{"formula": "In4Se3S", "sg": "C2/m", "case": "sheet, 2 layers", "xc": "r²SCAN+D4", "ionization potential [eV]": 5.99}
{"formula": "ordered GaSe0.75S0.25", "case": "freestanding sheet", "xc": "r2SCAN meta-GGA", "remark": "doubtful", "ionization potential [eV]": 6.17}